First-principles data

We ran DFT-HSE06 on a sheet of MnC2O6 (space group R-3) (1 layer) and found that its theoretical bandgap is 3.34 eV. When orthorhombic Cu$_2$HgGeTe$_2$S$_2$ (space group Fmm2) is calculated with PET-OMat-S (machine-learned potential), the volume is 24.9 A^3/atom. We ran WC on Al substituting for Zn in ZnTiSiO5 (space group Cc) (1 in 4) and found that its theoretical widest band gap in the vicinity of the Fermi level is 2.945 eV and its theoretical E$_{LUMO}$ − E$_{HOMO}$ is 0.152 eV. When the (100) surface of SrLaGaO4 (space group I4mm) (9.6 Å film) is calculated with HSE12, the theoretical min. direct gap is 4.320 eV.